Formula  Space group  Case  Functional  Remark  Result
C2 Ge5 Si6 Sn1  R3m  Ga_Si center (site 5 of 6), 1-in-18 replacement  r2SCAN meta-GGA  -  cell parameter a 3.757 Å; unit-cell edge length c 65.10 Å; average of the 4 shortest interatomic distances from the doping site 2.380 Å; change in cell volume per atom 0.129 %
La1 N1 Ni2 Sb1  Cmcm  -  PET-OMat-S (machine-learned potential)  -  cell volume per atom 16.5 Å^3/atom
Al1 Ca1 Pt1  Pbcm  neutral Pt_Ca center, relative to the pure elements, supercell of 24 atoms  BEEF-vdW  doubtful: it includes the strain energy of another functional's geometry  E_form 0.67 eV
Ti2Al  P-62m  (10-10) surface, 13.0 Å film  r2SCAN meta-GGA  -  surface energy per unit area 1.88 J/m2
(001)-oriented Ir4 Mn1 surface  I4/m  d_slab = 5.7 Å  DFT (PBEsol)  not the ground state  net magnetic moment μ 0.46 μB per atom
Pb6 S5 Te1  C2/m  -  DFT (PBEsol)  -  E_form -0.51 eV/atom
Cu4 Ga3 La2 Sn1  C222  Au_Ga center (5-fold site), 1-in-9 replacement  N12  doubtful: it includes the strain energy of another functional's geometry  substitutional energy 0.52 eV
InGaPSb  I212121  Si substituting for P, 1 in 8  r2SCAN meta-GGA  -  cell parameter a 5.977 Å; b-axis lattice constant 5.988 Å; unit-cell edge length c 12.12 Å; average of the 4 shortest interatomic distances from the doping site 2.503 Å; change in cell volume per atom 0.354 %
(101)-oriented Cu1 In2 Pd3 surface  P4/mmm  d_slab = 9.2 Å  r2SCAN meta-GGA  -  calculated band gap 0.00 eV
Ba1 Te1  Pm-3m  neutral V_Te center, 32-site supercell, μ_Ba at the Ba-rich limit  TPSS  doubtful: it includes the strain energy of another functional's geometry  E_form -0.01 eV
S1 Se3 Sn2  P-1  -  r2SCAN+D3(BJ)  -  cell volume per atom 25.9 Å^3/atom
Mg2 Ti1 Zr1  -  (110)-oriented film, ~8 Å thick, outermost Mg replaced by Li  HSE06 hybrid DFT  doubtful: the cells may be in different spin or electronic states, so their differences needn't come from the stated change  near-Fermi-level density of states (DOS, window half-width ≈ 0.2 eV) 0.587 states/eV per atom